Formula	Symmetry	Functional	B/G	Longitudinal speed of sound [km/s]	Shear sound velocity [km/s]	Debye sound velocity v<sub>D</sub> [km/s]	Debye temperature [K]	Glass limit of κ<sub>lat</sub> [W/m-K]
C2H6Br2SSe	P21/c	r2SCAN+rVV10	2.36	2.56	1.34	1.49	181	0.48